compound, symmetry, case, functional, remark, result
"hydroxylated monoclinic HfO2(001), with 7.6 bridging OH per nm²", -, "reaction O-H* + MgCp2 → O-Mg(C5H5)* + CpH (first ligand exchange), 1.06 nm² cell", r2SCAN+rVV10, -, "Mg–O distance for the bond formed in the reaction, in the product 1.95 angstrom"
MoN, Pnma, Ir on Mo's site, optB86b-vdW on r2SCAN geometries, "not checked against measurements; the perfect host can distort, which makes this less sure", "Ir impurity formation energy, referenced to bulk Ir and bulk Mo 3.29 eV"
Al₂Pt, "Fm3̄m, cubic", Br bound to the Al vacancy, RPBE on rescaled r2SCAN geometries, "not checked against measurements; the lowest interstitial has a host atom off its site, which may take a high barrier to reach; in the undisturbed crystal it would dissolve less, bind to vacancies much more strongly and perhaps move faster", log₁₀ c_v for 50% Br trapping at 100 °C (c_v in vacancies per host atom) -12.1; log₁₀ c_v for 50% Br trapping at 400 °C (c_v in vacancies per host atom) -6.5; log₁₀ c_v for 50% Br trapping at 800 °C (c_v in vacancies per host atom) -3.9
the aqueous cleavage of the Si-Si bond of Si(SiH3)F2-SiH3 (a cluster model of silicon) by OH⁻, -, "2 further explicit waters, etchant at 1 mol/L, associative path", ωB97M-V/SMD//B3LYP-D4, this method missed its lab check, electronic energy of the entrance-channel complex relative to the separated-reactant asymptote -19.0 kJ/mol; electronic energy of formation of the first intermediate (adduct) from the isolated reactants -136.7 kJ/mol; TS2 electronic energy referenced to the free reactants (Si-Si bond-breaking step) -88.1 kJ/mol; electronic energy of the bond-cleaved second intermediate (new substituent at the center) measured from the reactants at infinite separation -91.5 kJ/mol; electronic energy of TS3 (H transfer) relative to the separated reactants -82.4 kJ/mol; electronic energy of the product complex relative to the isolated reactants -243.8 kJ/mol